Simulation summary

formula, symmetry, functional, remark, ΔH_mix relative to AlGa₃Te₃Se (P3m1) and AlGa₃S₃Se (P3m1) [meV/atom]
AlGa₃TeS₂Se, "Cm, no. 8", r2SCAN+D3(BJ), doubtful: it includes the strain energy of another functional's geometry, 17.99